We ran r2SCAN on rhombohedral Sn₂CSi (space group R3m, no. 160) (+1% (0001) biaxial strain) and found that its density of states within about 0.2 eV of the Fermi level is 0.168 states/eV per atom and its mean Fermi velocity is 3.930 10⁵ m/s.

When MoCu (space group P4/nmm) (on the lattice of TiCu) is calculated with SCAN, the density of states within about 0.2 eV of the Fermi level is 0.571 states/eV per atom and the mean Fermi velocity is 4.133 10⁵ m/s.

We ran WC on rhombohedral VHfCN (space group R3m, no. 160) and found that its density of states within about 0.2 eV of the Fermi level is 0.462 states/eV per atom and its mean Fermi velocity is 3.930 10⁵ m/s.

We ran PBEsol on NdFeNi4 (space group P-6m2) (at 8 GPa) (remark: doubtful) and found that its density of states within about 0.2 eV of the Fermi level is 2.336 states/eV per atom and its spin polarisation near the Fermi level is 34.89 %.

We ran PBE on orthorhombic ZrGa₂ (space group Fddd, no. 70) (with the lattice vectors of ZrSn₂) and found that its density of states within about 0.2 eV of the Fermi level is 1.122 states/eV per atom.

When orthorhombic elemental gallium (space group Cmcm, no. 63) is calculated with r2SCAN, the density of states within about 0.2 eV of the Fermi level is 0.319 states/eV per atom and the energy relative to the Cmce structure is 74.21 meV/atom.

We ran PBE on Ni4Si3Ge (space group Pm) (-0.75% biaxial strain in the (010) plane) and found that its density of states within about 0.2 eV of the Fermi level is 0.286 states/eV per atom, its energy relative to the unstrained cell is 0.739 meV/atom and its mean in-plane stress, positive in tension is -1.062 GPa.

We ran r²SCAN+rVV10 on epsilon-elemental iron and found that its density of states within about 0.2 eV of the Fermi level is 1.162 states/eV per atom and its mean Fermi velocity is 3.837 10⁵ m/s.

We ran PBEsol on LaScFe4 (space group F-43m) (+3% uniaxial strain along [001], other dimensions held) and found that its density of states within about 0.2 eV of the Fermi level is 1.089 states/eV per atom, its spin polarisation near the Fermi level is -30.86 %, its largest spin moment on one atom is 2.022 μB and its uniaxial stress, positive in tension is 3.832 GPa.

When an isolated sheet of SnTaS₂Te₂ is calculated with LDA, the density of states within about 0.2 eV of the Fermi level is 0.336 states/eV per atom.

When monoclinic OsCoSb₄ (space group P2/m, no. 10) (+2% biaxial strain parallel to (001), zero out-of-plane strain) is calculated with LDA (remark: doubtful), the density of states within about 0.2 eV of the Fermi level is 0.214 states/eV per atom.

When TaMoN (space group P4/nmm) (-0.75% biaxial strain in the (110) plane) is calculated with r2SCAN, the density of states within about 0.2 eV of the Fermi level is 0.249 states/eV per atom, the energy relative to the unstrained cell is 3.209 meV/atom and the mean in-plane stress, positive in tension is -5.328 GPa.